Computed values

* single oxygen vacancy flanked by 2 N that substitute for 2 O, near the interface of amorphous SiO2 on amorphous InGaZnO4, 1.3 angstroms inside the InGaZnO4 (amorphous) from interface 1: r2SCAN (remark: one site in one model; shallow levels aren't counted; the defect moves or rebonds away from this site; includes a wider rearrangement of the stack; a more oxidized form may be more stable) stable charge with the Fermi level at the VBM of amorphous InGaZnO4 6 e